First-principles data

3C-silicon carbide in No. 216, substitutional niobium impurity at the silicon site by DD-RSH-CAM (remark: a further charge may be stable) → upper limit of the stable charge-state range 1 e, q_min (lowest stable charge state) 0.00 e